crystal  space group  system  functional  result
N3Nb4  I4/mmm  Os diffusion by exchange with a vacancy, on the Nb sublattice, in a pair with one Nb vacancy  r²SCAN  Bader charge of Os in the lowest-energy configuration 0.27 e; magnetic moment of Os in the lowest-energy state 0 Bohr magnetons; relaxation volume in the lowest-energy state -6.8 Å³; nearest osmium-nitrogen separation in the lowest-energy state 2.05 Å
TiSi2 (titanium disilicide)  Fddd  substitutional Os impurity at the Ti site (Os(Ti))  r²SCAN  partial charge on osmium from Bader analysis -1.11 e; magnetic moment on the Os atom 0 Bohr magnetons; relaxation volume ΔV_rel -6.3 Å³; shortest Os-Si interatomic distance 2.54 Å; shortest Os-Ti interatomic distance 3.20 Å
HfC (hafnium carbide)  Fm-3m  Os diffusion by exchange with a vacancy, on the C sublattice, in a pair with one C vacancy  r²SCAN  Bader charge of Os in the lowest-energy configuration -1.69 e; magnetic moment of Os in the lowest-energy state 0 Bohr magnetons; relaxation volume in the lowest-energy state 17.4 Å³; nearest osmium-hafnium separation in the lowest-energy state 2.39 Å; nearest osmium-carbon separation in the lowest-energy state 2.76 Å
Ru (ruthenium)  P63/mmc  Os diffusion by exchange with a vacancy, on the Ru sublattice, in a pair with one Ru vacancy  r²SCAN  q_Bader(Os) at the transition state -0.04 e; Os magnetic moment at the saddle point 0 Bohr magnetons; relaxation volume at the saddle point -1.1 Å³; shortest Os–Ru separation in the transition-state geometry 2.45 Å
TiAlN2  I41/amd  Os on N's site, an ordered alloy  r²SCAN  partial charge on osmium from Bader analysis -2.00 e; magnetic moment on the Os atom 0 Bohr magnetons; relaxation volume ΔV_rel 20.0 Å³; shortest Os-Al interatomic distance 2.20 Å; shortest Os-N interatomic distance 2.21 Å; shortest Os-Ti interatomic distance 2.23 Å
NiSi2  Fm-3m  Os on Si's site  r²SCAN  partial charge on osmium from Bader analysis -0.83 e; magnetic moment on the Os atom 0 Bohr magnetons; relaxation volume ΔV_rel -2.2 Å³; shortest Os-Si interatomic distance 2.50 Å; shortest Os-Ni interatomic distance 2.60 Å